AgZn2AlSe4 [Fmm2] was studied in r2SCAN, where its mean atomic volume equals 24 Å³/atom. A neutral Pd vacancy in RhPd3 [Pm-3m] (32-atom cell) was studied in r2SCAN, where its near-Fermi-level density of states (DOS, window half-width ≈ 0.4 eV) equals 1.572 states/eV per atom. Within PET-OMAD-S (machine-learned potential), a tin substitutional on aluminum (next to 8 Al, 2 Cu and 2 Ti) in TiAgCuAl₉ [P4mm, No. 99] (1 of 36 replaced) is found to have a substitution energy of 0.7 eV. Within PBEsol, BaAl2Sn2 [I4/mmm] is found to have a near-Fermi-level density of states (DOS, window half-width ≈ 0.2 eV) of 0.349 states/eV per atom, a shear modulus (VRH average) of 12.76 GPa, an isotropic Young's modulus in the Voigt–Reuss–Hill (VRH) scheme of 34.91 GPa, a c11 of 57.91 GPa, a c12 of 35.67 GPa and a c13 of 37.95 GPa. Within HSE06, a neutral Mg vacancy in Ba3Mg2Al7 [C2/m] (36-atom cell, from the pure elements) (remark: doubtful: it includes the strain energy of another functional's geometry) is found to have a defect formation energy of 1.0 eV. Within HISS+SOC, a (100) slab of SnGeTe₂ [Fdd2, No. 43] (d_slab = 10.8 Å) is found to have a calculated E_gap of 0.5 eV. Within r2SCAN, a (110) slab of TiVC [I4₁md, No. 109] (d_slab = 8.5 Å) is found to have an average nearest-neighbor distance of 2.001 Å, a slab thickness between the outermost nuclei of 6.736 Å and a shortest nearest-neighbor distance of 1.942 Å. Within r2SCAN, ZrTi₅C₆ [P3̄m1, No. 164] is found to have a near-Fermi-level density of states (DOS, window half-width ≈ 0.4 eV) of 0.141 states/eV per atom.